Computed values

According to r2SCAN meta-GGA, BSb [P42/mnm, tetragonal] (+2.4% shear strain between [110] and [001]) has an average electron effective mass of 0.36 mₑ.
At the DFT (PBEsol) level, Na2ZnSiS4 [Pc, monoclinic] shows an average electron effective mass of 0.30 mₑ.
According to TASK, BN [Fmm2, orthorhombic] (+1.5% shear strain between [100] and [010]) has an average electron effective mass of 0.47 mₑ.
According to r2SCAN meta-GGA, Mg2Sn2STe3 [P4mm, tetragonal] (remark: doubtful: the gap is so narrow that the bands may be inverted) has an average electron effective mass of 0.18 mₑ.
According to HSE06 hybrid DFT, LaBi2O4Cl [P4/mmm, tetragonal] (+1% biaxial strain in the (001) plane, other dimensions held) has an average electron effective mass of 0.30 mₑ.
According to TASK, C8H18N2Te4 [C2/m, monoclinic] (at 2 GPa) has an average electron effective mass of 1.52 mₑ.
According to r2SCAN+SOC, Na3VTe4 [P-43m, cubic] (on the lattice of Ag3VTe4) has an average electron effective mass of 1.61 mₑ.
At the PBEsol+D3(BJ) level, Cd3Be2STe4 [Cm, monoclinic] shows an average electron effective mass of 0.13 mₑ.
According to mBEEF, LiCuHgSiS4 [I-4, tetragonal] has an average electron effective mass of 0.27 mₑ.
At the r2SCAN meta-GGA level, Li8SnPbO8 [Amm2, orthorhombic] shows an average electron effective mass of 0.60 mₑ.
At the vdW-DF-C09 level, α-WCl6 (at 3 GPa) (remark: doubtful) shows an average electron effective mass of 0.92 mₑ.
According to MN12-SX, C4H5N3O2 [P1, triclinic] (at 4 GPa) (remark: doubtful) has an average electron effective mass of 1.62 mₑ.
At the r2SCAN+D3(BJ) level, HfSn2S4Se2 [Cm] shows an average electron effective mass of 0.62 mₑ.
According to r2SCAN meta-GGA, a sheet of MgCl2 has an average electron effective mass of 0.40 mₑ.
According to r2SCAN meta-GGA, Ta3NbO6 [P-1] (+2.4% uniaxial strain along [100]) (remark: doubtful) has an average electron effective mass of 1.84 mₑ.
According to HSE06 hybrid DFT, Mg5HgSTe5 [Pmm2, orthorhombic] has an average electron effective mass of 0.19 mₑ.
According to DFT (PBEsol), Mg3Hg2S5 [I-4m2] has an average electron effective mass of 0.18 mₑ.
At the DFT-LDA level, C7H6Cl4N2O2 [Cc, monoclinic] (at 4 GPa) (remark: doubtful) shows an average electron effective mass of 1.59 mₑ.
At the HISS level, C10H3Br2Cl2IN2 [P1, triclinic] (at 2 GPa) (remark: doubtful) shows an average electron effective mass of 2.59 mₑ.
At the r2SCAN+D4 level, C12H14N4O6Zn [P-1, triclinic] (at 0.5 GPa) shows an average electron effective mass of 1.69 mₑ.
According to DFT (PBEsol), Ba6MoWO12 [R-3, rhombohedral] (-2% biaxial strain in the (10-10) plane) (remark: doubtful) has an average electron effective mass of 1.57 mₑ.
According to DFT (PBEsol), SrBi2SnO6 [R3, rhombohedral] (-1.6% biaxial strain in the (10-10) plane) has an average electron effective mass of 1.06 mₑ.
According to PBEsol+D3(BJ), Ca2InSbO6 [R3, rhombohedral] has an average electron effective mass of 0.43 mₑ.
According to DFT-LDA, C6H6F8O6 [C2/c, monoclinic] has an average electron effective mass of 3.37 mₑ.